DFT results

Calculations on lanthanum- and germanium-doped Pca2_1 ZrO2 with the two dopants on 12.5% and 6.25% of the cation sites respectively and 3.12% of the O sites vacant for charge compensation (unstressed, disorder represented by a single Zr26La4Ge2O62 quasirandom cell) with HSE (remark: not checked against measurements; the polar phase is strongly distorted; a more distorted form of the stress-free polar phase is lower) yield a direction-averaged optical permittivity of 4.48. With transition-state theory with Eckart tunneling on PW6B95-D3(BJ)//ωB97X-D3(BJ), we obtain for the gas-phase protolysis Rh(C2H4)2Cp + HCOOH → Rh(C2H4)2(HCOO) + CpH (remark: the same calculation in ωB97M-V missed its lab check on rates; part of the path wasn't followed, so the barrier may be higher) a log10 rate constant (cm3 molecule-1 s-1, 100 °C, high-P limit) of -30.5, a log10 rate constant (cm3 molecule-1 s-1, 200 °C, high-P limit) of -27.4, a log10 rate constant (cm3 molecule-1 s-1, 300 °C, high-P limit) of -25.3 and a log10 rate constant (cm3 molecule-1 s-1, 400 °C, high-P limit) of -23.8. With PBE0-D3(BJ) on r2SCAN+rVV10 geometries, we obtain for the reaction Si-N + H2 → Si-H + H-N of one molecule with one Si-N bond in hydrogenated amorphous silicon carbon nitride (SiCN:H) with 39 at.% H (model composition Si36N22C28H54) (one representative bond, length 1.77 Å, reacting Si center with 1 N and 3 C neighbors, departing N with 3 Si at 113° and 119° relative to the bond) (remark: the glass is a bond-switching model; the highest of 2 saddles) a calculated HOMO–LUMO gap of the transition-state cell at Γ of 5.15 eV. Calculations on the gas-phase ion-pair formation e⁻ + CF3COMe → CF3⁻ + CH3CO⁺ + e⁻ (parent molecule: 1,1,1-trifluoroacetone) with CCSD(T)//ωB97X-D3(BJ) (remark: not checked against measurements) yield a thermochemical threshold at 0 K of 8.80 eV. With r²SCAN, we obtain for an O atom (bonded to 4 In at 2.07 to 2.39 Å) in amorphous In-Ga-Zn oxide (In:Ga:Zn = 2:1:1) (defect-free, quenched sample 2) (remark: such values missed their lab check; a learned potential made the glass) a ¹⁷O NMR quadrupolar coupling parameter C_Q of -4.31 MHz and an asymmetry η_Q of the quadrupole coupling tensor of 0.65. With r2SCAN+rVV10, we obtain for the etch step (*Si)3Si• + CCl4(g) → (*Si)3SiCl + CCl3(g) (the dangling bond taking Cl from CCl4) on Si(111), with one F on each top Si atom (1.15 nm² cell) (remark: this method missed its lab check on barriers; no saddle was found; semilocal DFT tends to lower or remove radicals' barriers; the barrier from the intact adsorbed state is unknown) an E_TS − E_IS of 0.00 eV and an overall barrier including desorption (largest rise from any state to a later one) of 0.27 eV. With r²SCAN, we obtain for B on the Si site in disilicon dinitride oxide (space group Cmc2_1) a Q_Bader(B), q = -1 of 2.35 e. With r2SCAN with semicore states, we obtain for an In atom (bonded to 4 O at 2.00 to 2.08 Å) in a-InGaZnO4 (low density, 4.75 g/cc) (quenched, defect-free, sample ID 1) (remark: such values missed their lab check, which had only other elements; a learned potential made the glass) a C_Q(¹¹⁵In) of -306 MHz. With scalar-relativistic PBE0, we obtain for the Cu + Re system (two neutral atoms in free space) (lowest electronic state found, head-on collision, vs. center-of-mass energy) (remark: not checked against measurements) a closest-approach distance at 300 eV of 0.863 Å, a closest-approach distance at 1000 eV of 0.652 Å and a closest-approach distance at 3000 eV of 0.4777 Å. With RPA@PBEsol//r2SCAN+rVV10, we obtain for NH3 adsorbate on TiN(111) capped with a saturated NH layer in place of the next N layer (undissociated, 1.08 molecules/nm²) (remark: not checked against measurements; an idealized termination) an E_ad (negative values indicate attraction to the surface) of -0.16 eV. Calculations on Ti on Mo's site beside a vacancy of S in free-standing monolayer 2H-MoS2 with r2SCAN+rVV10 (remark: not checked against measurements) yield a formation energy when neutral (from hcp Ti, bcc Mo and α-S) of 2.27 eV. Calculations on the reaction AsH3(g) → AsH2* + H* (dissociative adsorption; AsH2 goes to the Ga atom and H to the As atom) at two bonded surface atoms (bare Ga and bare As) on clean (110) surface of Al0.5Ga0.5As (1.36 nm² surface cell) with ωB97M-V//r2SCAN+rVV10 (remark: r2SCAN+rVV10 missed its lab check on barriers; one random arrangement of the alloy) yield an activation energy from the adsorbed state of 1.54 eV, a transition-state energy relative to the separated reactants of 0.86 eV and a ΔE‡_rev of 1.57 eV. Calculations on gaseous Ta(NEt2) (name: (diethylamido)tantalum) with ωB97M-V//ωB97X-D3(BJ) (remark: not a one-electron transition, so may not be a spectrum's first strong band) yield a Ta 6s character of the vertically ionized orbital of 81 %, a Ta 5d character of the vertically ionized orbital of 15 % and a hole-orbital RMS radius (vertical ionisation) of 1.9 Å. Calculations on the reaction O-H* + Hf(NMe2)4 → O-Hf(NMe2)3* + HNMe2 (Hf(NMe2)4 = tetrakis(dimethylamido)hafnium) at a full inhibitor layer of dichlorodimethylsilane (bound by SiMe2Cl2 + H* → SiC2H6Cl* + HCl; 2.8 per nm²), less one molecule per cell, on amorphous SiO2 with 4.1 OH per nm² (1.45 nm² cell, gas at 10 Pa) with transition-state theory on HSE06-D3(BJ)//r2SCAN+rVV10 (remark: not checked against measurements; from a constrained structure, not a true saddle; one patch of a glass that a learned potential made; the slab has a lower form; with estimated vibrations) yield a lg(r_net / s⁻¹) per site, competing pathways excluded, T = 150 °C of 1.7, a lg(r_net / s⁻¹) per site, competing pathways excluded, T = 250 °C of 0.3 and a lg(r_net / s⁻¹) per site, competing pathways excluded, T = 350 °C of -0.6. With HSE, we obtain for the Ni interstitial in cubic calcium fluoride (atoms exchanged with reservoirs of the pure elements) (remark: a lower state may be missing; a hybrid suits this metal reservoir poorly; not checked against measurements) a formation energy (charge -2, Fermi level at VBM) of 22.08 eV. Calculations on Cl at the (10-11)[1-210] symmetric tilt grain boundary in hcp Ru (substituting for Ru, 2.53 solute atoms per nm²) with r²SCAN yield a closest Cl-Ru approach of 2.32 Å, a Bader-analysis charge state of the chlorine solute (negative = electrons gained) of -0.52 e and an increase in normal expansion over the pure, solute-free grain boundary of 0.02 Å. Calculations on one Kr atom in organosilicate glass (SiCOH) in porous form (methyl:Si = 2:3, cell formula Si27C18O45H54) (most favorable site in one cell, center to nearest glass atom 2.85 Å before insertion, shortest contact after insertion 3.07 Å for Kr–H) with PBE0-D3(BJ) on r2SCAN+rVV10 geometries (remark: not checked against measurements; the glass is a bond-switching model) yield a solution energy E_sol (gas-phase reference, negative = bound) of -0.26 eV. Calculations on a Ga atom (bonded to 5 O; 3.58 Å from the defect) at interstitial H (charge -1; as a hydroxyl; nearest metals Ga at 2.3 Å, Ga at 2.5 Å, Ga at 2.6 Å, Ga at 2.9 Å and Ga at 3.2 Å) in amorphous Ga2O3 with r²SCAN (remark: not checked against measurements; a learned potential made the glass; metals trap two of the electrons, and in HSE06 such forms are almost never as stable as charge +1; includes a lasting rearrangement of the glass; without the cell's charged background, about 0.2 eV higher per unit of positive charge; with the core hole its sign may differ) yield an initial-state chemical shift of the Ga 1s binding energy from its mean in the defect-free film of -0.37 eV and an initial-state chemical shift of the Ga 1s XPS binding energy from the same atom's defect-free value of -0.59 eV. With r²SCAN, we obtain for fcc Cu Σ7 (321)[-111] symmetrical tilt boundary containing Ti (solute swapped for a Cu atom 3.0 Å from the plane of the boundary, one per 0.96 nm² of boundary area) (remark: this method missed its lab check) an energy change on moving the solute from a substitutional site in bulk Cu to the segregation site of -0.24 eV. Calculations on substitutional SH on the Te site in a freestanding 2H-MoTe2 monolayer with HSE (remark: a lower bound, as the guest's own compounds aren't counted; not checked against measurements) yield a formation energy when neutral (Mo-rich, with S from α-S and H from H2 gas) of -0.62 eV and a formation energy when neutral (Te-rich, with S from α-S and H from H2 gas) of -0.12 eV. Calculations on the gas-phase reaction Rh(C5Me5)(cod) → Rh(cod) + C5Me5 (cod: 1,5-cyclooctadiene) with a collision-limit estimate on r2SCAN-D4//PBE0-D3(BJ) (remark: not checked against measurements) yield a log10 k_∞ (s⁻¹), upper bound, 200 °C of -19.2, a log10 k_∞ (s⁻¹), upper bound, 300 °C of -12.0 and a log10 k_∞ (s⁻¹), upper bound, 400 °C of -7.1. With HSE06+rVV10 on r2SCAN+rVV10 geometries, we obtain for one Bi atom on suspended single-layer 1H-MoS2 containing one Mo vacancy (adsorbed state, 80-atom supercell of the sheet) a HOMO level, with the atom-side vacuum level as zero of -5.57 eV and a bottom empty electronic level, measured from the vacuum level on the side where the atom sits of -4.55 eV. With PBEsol on rescaled r2SCAN geometries, we obtain for an isolated [100] wire in vacuum, 0.82 nm in diameter, of rhodium aluminide (space group Pm-3m) (wire stoichiometry Al6Rh6, 12 atoms in the 1D unit cell) a density of states at the Fermi level of 0.466 states/(eV atom). Calculations on a surface Si atom (bonded to 3 N, and to N of the adsorbate; 0.1 Å below the adsorbate-free surface's top heavy atom) beside the adsorbed product of the step SiMe3(NMe2) → SiMe3* + NMe2* on pristine (0001) facet of β-phase Si3N4 (areal coverage of 0.67 per square nanometer) with r2SCAN on r2SCAN+rVV10 geometries (remark: the surface is metastable, as it has a lower form; the product may have lower forms) yield a ground-state Bader charge of Si of 3.07 e and a Bader atomic charge q(Si) in the core-hole final state, hole charge counted of 2.99 e.